At the r²SCAN level, K3Al12O4N10 in P-42m shows an incompressibility of 24 GPa. According to r2SCAN+rVV10, Rb4K4Hg3CdTe4 in P4mm has an incompressibility of 18 GPa. According to r2SCAN+rVV10, Ca₁₅Mg₆Sb₄As₂S₁₂ in C2/m, monoclinic has an incompressibility of 55 GPa. At the r2SCAN+U+rVV10 level, Cu₃Mn₂TaO₆ in C2/m, monoclinic shows an incompressibility of 133 GPa. At the r²SCAN level, NbSiO₄ in I4₁/amd, tetragonal shows an incompressibility of 218 GPa. At the r²SCAN level, Mo2Tc2C3 in P-6m2 shows an incompressibility of 360 GPa. According to r²SCAN, CsCl-type FeRh has an incompressibility of 215 GPa. At the r2SCAN+rVV10 level, NaAcOTe in P4/nmm, tetragonal shows an incompressibility of 52 GPa. According to r²SCAN, Sr₂BiRuO₆ in C2/m, monoclinic has an incompressibility of 137 GPa. At the r2SCAN+rVV10 level, RbVN₂ in C2/c, monoclinic shows an incompressibility of 41 GPa. According to r²SCAN, Sc₆V₂₆C₂₇ in Pm-3m, cubic has an incompressibility of 240 GPa. According to r2SCAN+rVV10, LiBaMgGaSiN₄ in P4₂, tetragonal has an incompressibility of 122 GPa.